Calculated properties

compound & space group & system & theory & remark & result \\
\hline
the gas-phase dissociative ionization e⁻ + WHCl5 → WHCl4 + Cl⁺ + 2 e⁻ & - & - & r2SCAN-D4//ωB97X-D3(BJ) & not checked against measurements & thermochemical threshold energy at 0 K 15.46 eV \\
O segregated to the coincidence interface between Ir(111) and Ti(0001) & - & one solute atom per 1.02 nm², matched at 16:13 surface cells, rotated by 13.9°, Ti strained by 2.7% and 2.7% & r2SCAN meta-GGA & this method missed its lab check; an idealized interface, with no sites tried inside the Ti; the interface's composition is only metastable; a lower structure may exist; a lower, rearranged form isn't counted; the conductor would break within itself first & Rice-Wang change in the work of separation per solute atom (negative if embrittling) (solute on the Ir fracture surface) 2.98 eV; change in the work of separation per area (solute on the Ir fracture surface) 0.47 J/m² \\
cation-anion co-doped m-ZrO₂ (P21/c), Al on 6.25% of cation sites, F on 3.12% of anion sites & - & stress-free, one quasi-random Zr30Al2O62F2 cell & r2SCAN+rVV10 & - & effective coordination number of F 2.4; mean bond length of F 2.118 Å \\
gas-phase dissociative ionization e⁻ + MgCp → Mg + Cp⁺ + 2 e⁻ & - & - & CCSD(T)//ωB97X-D3(BJ) & not checked against measurements & thermochemical threshold energy at 0 K 10.38 eV \\
aqueous [Al(C6H6O7)(H2O)3]⁺ & - & octahedral, singlet, ligand bound by 1 alcohol OH and 2 carboxyl O, protonated at carboxyl O and coordinated alcohol O; ligand, in any protonation state: citrate & ωB97M-V/SMD//B3LYP-D4 with no outer waters & - & HOMO energy -10.402 eV; LUMO energy (may be a diffuse state) 0.452 eV; continuum solvation energy -474.5 kJ/mol; dipole moment (about the center of mass) 21.43 D \\
(10-14) surface of NiCl₂ & - & reaction Ni(en)* + 2 Cl* → Ni vacancy + NiCl2(en)(g) (en = ethylenediamine) at a top Ni atom (originally bonded to 5 Cl), 1.44 nm² cell & HSE06-D3(BJ)//r2SCAN+rVV10 & not checked against measurements & desorption energy of the etch product 3.06 eV \\
gas-phase EI fragmentation pathway Rh(SiH₃)(CO)₂ + e⁻ → [Rh(SiH₃)(CO)]⁺ + CO + 2e⁻ & - & - & ωB97M-V//ωB97X-D3(BJ) & not checked against measurements & thermochemical threshold energy at 0 K 9.06 eV \\
perovskite SrTiO₃/BaZrO₃ (110) superlattice & - & 2 and 2 cation planes in turn, stress-free, space group P2, pseudocubic axes a ≤ b, single domain at 0 K and fixed strain & r2SCAN+rVV10 with PBEsol's Born charges and ε∞ & this method missed its lab check; the cell is polar, so this may be a frozen ferroelectric's response; its symmetry isn't settled; omits the quantum motion that keeps real SrTiO3 non-polar & mean static permittivity 60.1; static permittivity normal to the layers 59.9; static permittivity along a 72.7; static permittivity along b 75.6; static permittivity along c 32.1 \\
first transition state in the aqueous cleavage of the Si-O bond of Si(CH3)2(OH)-OSiH3 (a cluster model of a low-k organosilicate) by water (helped by H3PO4) & - & 3 further explicit waters, etchant at 1 mol/L, associative path; at this point: Si-O forms and 2 H transfers & B3LYP-D4/C-PCM & - & Si-O distance (bond to the leaving group) 1.886 Å; magnitude of the imaginary frequency 424 cm-1; Si-O distance (forming bond) 2.056 Å; angle between the forming bond and the bond to the leaving group 173 degrees \\
Pd & #225 & Clᵢ defect, most stable site, Cl next to 6 Pd, Cl taken from Cl2 gas & r2SCAN meta-GGA & not checked against measurements; run without spin, though r2SCAN would give the crystal moments & solution energy (without zero-point energy) 3.09 eV; solution energy (with zero-point energy) 3.14 eV \\
dissociation of adsorbed SiHI₃ into adsorbed SiHI₂ and I on the Co/Si-terminated CoSi(100) surface & - & - & harmonic transition-state theory on rev-vdW-DF2 & this method missed its lab check on barriers; the barrier may be too low, as DFT didn't follow the whole path; it probably has a faster way to split & log10 of the backward rate constant in s⁻¹ (300 °C, per site at unit coverages) 4.7; log10 of the reaction probability per collision from the gas (300 °C) 0.0 \\
NiAl & #221 & freestanding (110) thin film (t = 3.04 nm), 15 atomic layers & r2SCAN meta-GGA & - & density of states at the Fermi level 0.415 states/(eV atom) \\
Mo substituting for Si at the coincidence interface of tetragonal MoSi2(110) with β-Si3N4(0001) & - & one antisite atom per 0.53 nm², matched at 3:1 surface cells, rotated by 29.9°, Si3N4 strained by 3.1% and 2.8% & RPBE & not checked against measurements; an idealized interface, with no sites tried inside the Si3N4 & segregation energy from a substitutional site in bulk MoSi2 (negative if bound) (most stable site) -3.41 eV \\
organosilicate glass (SiCOH) with CH2 as a quarter of its bridges (modelled as Si32C16O48H32) & - & reaction Si-O + HBr → Si-Br + H-O of one molecule with one Si-O bond, at one 1.63 Å bond picked for a low transition state, with the attacked Si bonded to 3 O and 1 C, and the leaving O to 2 Si at an angle of 130° to the bond & transition-state theory on r2SCAN+rVV10 & not checked against measurements; the glass is a bond-switching model; rough, as the saddle's unstable mode wasn't resolved; the attacked bond doesn't fully break; no tunnelling or back reaction & log10 of the prefactor in s⁻¹ (including the zero-point term, 900 °C) 11.5 \\
pristine cobalt (0001) substrate & - & surface Co atom (bonded to 9 Co, and to C of the adsorbate; level with the adsorbate-free surface's top heavy atom; one of 2 alike) beside reacted EtI (split into C2H5 (on Co) and I (on Co)), coverage 1.19 per nm² & RPBE ΔSCF on r2SCAN+rVV10 geometries & its lab check passed, but had no case like this; its calibration, in a metal, may not carry over; other products may be lower; about the mean of a spin-split line & core-level Co 2p3/2 binding energy (from the Fermi level, calibrated to one measured line) 778.18 eV \\
gaseous HfCl(NH2) & - & name: amidochlorohafnium & ωB97X-D3(BJ) & - & Hf-Cl distance 2.338 Å; Hf-N distance 1.995 Å; Cl-Hf-N angle 140 degrees \\
surface-bound Mo(NH)(OH)Cl on (001)-oriented, Mo/N-terminated beta-phase Mo₂N & - & - & r2SCAN+rVV10//rev-vdW-DF2 & the same calculation in rev-vdW-DF2 missed its lab check & formation energy (against Mo(s), HCl(g), NH3(g), H2O(g) and H2(g)) -3.23 eV \\
gas-phase dissociative electron attachment e⁻ + Si(OH)(OtBu) → Si(OH)⁻ + OtBu & - & - & PBE0-D3(BJ)//ωB97X-D3(BJ) & not checked against measurements & thermochemical threshold energy at 0 K 4.12 eV \\
the gas-phase dissociative ionization e⁻ + CuCp(OH2) → Cu(OH2)⁺ + Cp + 2 e⁻ & - & - & ωB97M-V//ωB97X-D3(BJ) & not checked against measurements & thermochemical threshold energy at 0 K 9.15 eV \\
the aqueous cleavage of the Si-N bond of SiF3-N(SiH3)2 (a cluster model of silicon nitride) by water (helped by HF) & - & 3 further explicit waters, etchant at 1 mol/L, associative path & LC-ωPBE-D3(BJ)/SMD//B3LYP-D4 & this method missed its lab check; in ωB97M-V/SMD it lies below a neighboring minimum, so is no barrier from that side & Gibbs energy of the fourth transition state relative to the separated reactants (H transfer, 25 °C) -23.7 kJ/mol \\
amorphous InGaZnO₄ generated with a cooling rate of 270 K/ps & - & O atom (bonded to 1 In, 1 Ga and 2 Zn; 2.62 Å from the defect) at interstitial H (charge -1; as H on metal; nearest metals Zn at 1.7 Å, Zn at 1.7 Å, Zn at 2.4 Å, Zn at 2.5 Å and Zn at 3.0 Å) & LAK on r2SCAN geometries & such values missed their lab check; a learned potential made the glass; usually not the lowest form at this charge & quadrupole coupling C_Q of ¹⁷O 3.54 MHz \\
an extra Li atom in hydrogenated amorphous silicon nitride (SiN:H) with 20% H & - & charge +1, mean over cells & r2SCAN meta-GGA & not checked against measurements; the glass is a bond-switching model & barrier to migrate 10 Å from its lowest site 1.14 eV \\
polarite (Pd₂PbBi) & - & r2SCAN structure, axes b < a < c & LAK & - & ballistic conductance per area (across the (001) plane) 0.302 ×10¹⁵ S/m²; ballistic conductance per area (across the (100) plane) 0.349 ×10¹⁵ S/m²; ballistic conductance per area (across the (010) plane) 0.375 ×10¹⁵ S/m²; ballistic conductance per area (across the (110) plane) 0.389 ×10¹⁵ S/m²; ballistic conductance per area (across the (101) plane) 0.350 ×10¹⁵ S/m²; ballistic conductance per area (across the (011) plane) 0.349 ×10¹⁵ S/m² \\
tetragonal P42/nmc HfO₂ with Y and Nb substituting 12.5% and 12.5% of the cations, respectively & - & stress-free, one quasi-random Hf24Y4Nb4O64 cell & DFT-LDA & not checked against measurements & shortest edge of the pseudocubic cell 5.037 Å; middle edge of the pseudocubic cell 5.053 Å; longest edge of the pseudocubic cell 5.102 Å \\